{"compound": "Na2MnBr2Cl2", "space_group": "Cmmm, orthorhombic", "method": "r2SCAN+U+rVV10 shifted to the HSE06 gap", "refractive index at 589 nm (along a)": 1.76, "refractive index at 589 nm (along b)": 1.74, "refractive index at 589 nm (along c)": 1.77}